DFT results

## amorphous In-Ga oxide (In:Ga = 1:5), Ga atom (bonded to 4 O; 3.02 Å from the defect) at an O vacancy holding one H (charge -1; as H on metal; the missing O was bonded to 3 Ga; nearest metals Ga at 1.7 Å, Ga at 1.8 Å, Ga at 2.2 Å, In at 3.2 Å and Ga at 3.4 Å)
r2SCAN results
remark: such values missed their lab check; a learned potential made the glass; metals trap two of the electrons, and in HSE06 such forms are almost never as stable as charge +1
C_Q (e²qQ/h) of ⁷¹Ga: 15.0 MHz
asymmetry η$_{Q}$ of the quadrupole coupling tensor: 0.47